Formula; Symmetry; Functional; Result
monoclinic RbCuF₄; #14; r2SCAN + spin-orbit coupling; "spin-splitting energy ΔE (VB) 0.00 meV; linear-in-k valence-band spin-splitting parameter 0.00 eV Å; CB spin splitting 0.00 meV; conduction-band spin-splitting coefficient α 0.00 eV Å"
monoclinic LiCa₂IO₆; #14; r2SCAN + spin-orbit coupling; "spin-splitting energy ΔE (VB) 0.00 meV; linear-in-k valence-band spin-splitting parameter 0.00 eV Å; CB spin splitting 0.00 meV; conduction-band spin-splitting coefficient α 0.00 eV Å"
YAuO3; P21/m; r2SCAN + spin-orbit coupling; "spin-splitting energy ΔE (VB) 0.00 meV; linear-in-k valence-band spin-splitting parameter 0.00 eV Å; CB spin splitting 0.00 meV; conduction-band spin-splitting coefficient α 0.00 eV Å"
RaAg2GeSe4; I222; r2SCAN + spin-orbit coupling; "spin-splitting energy ΔE (VB) 0.00 meV; CB spin splitting 1 meV; conduction-band spin-splitting coefficient α 0.05 eV Å"